Simulation summary

compound & space group & case & theory & HSE06 conductivity effective mass of electrons [mₑ] \\
\hline
GeIn2N4Zn & I-42m & carriers: electrons & a thermal average over PBEsol's bands (fitted to HSE06's) & 0.143 \\
As4Ca3Cu2Mg2 & P-3m1 & carriers: electrons & a thermal average over PBEsol's bands (fitted to HSE06's) & 0.450 \\